Within DFT (LDA), a two-dimensional crystal of ordered PbS0.5Te0.125Se0.375 (remark: doubtful: it includes the strain energy of another functional's geometry) is found to have a mixing enthalpy ΔH_mix with respect to Pb2SSe and Pb2STe in the same 2D structure of 0.658 meV atom⁻¹.

Within SevenNet-l3i5 (machine-learned potential), a sheet of Pb4S2TeSe is found to have a mixing enthalpy ΔH_mix with respect to Pb2SSe and Pb2STe in the same 2D structure of -1.104 meV atom⁻¹.